{"compound": "PtSn4-type IrSn4 (001) surface", "system": "6.3 Å slab", "method": "GGA-PBEsol", "specific surface energy [J m⁻²]": 1.1}
{"compound": "TaW5", "space_group": "P2/m", "system": "(100) surface, 5.5 Å film", "method": "optB88-vdW", "remark": "doubtful: it includes the strain energy of another functional's geometry", "specific surface energy [J m⁻²]": 3.9}
{"compound": "tetragonal Ge1 Sc2 Te4 (100) surface", "space_group": "I-4m2, No. 119", "system": "8.7 Å slab", "method": "GGA-PBEsol", "electron affinity (EA) [eV]": 4.2}
{"compound": "trigonal Se6 Sn2 Ti1", "space_group": "P-3m1, No. 164", "system": "neutral Ti vacancy (V_Ti), 36-atom cell, chemical potentials of the pure elements", "method": "PET-MAD-S 1.6+D3(BJ) (machine-learned potential)", "E_form [eV]": 5.8}
{"compound": "rhombohedral C3 Hf1 N6 Sr1", "space_group": "R3, No. 146", "system": "Sc incorporated on the Sr sublattice (Sc_Sr), substitution level 1/4", "method": "GGA-PBE", "remark": "doubtful: it includes the strain energy of another functional's geometry", "substitution energy [eV]": 1.8}
{"compound": "monoclinic Ag2 O3 S1 Si1 Zn1", "space_group": "Pc, No. 7", "method": "r²SCAN", "ΔE_f [eV atom⁻¹]": -1.4}
{"compound": "orthorhombic Co1 Fe1 Pd2", "space_group": "Pmmm, No. 47", "method": "MACE-MPA-0 (machine-learned potential)", "volume [Å3/atom]": 14}
{"compound": "chalcopyrite lithium aluminum telluride", "method": "MS2", "remark": "doubtful: it includes the strain energy of another functional's geometry", "ΔE_f [eV atom⁻¹]": -0.8}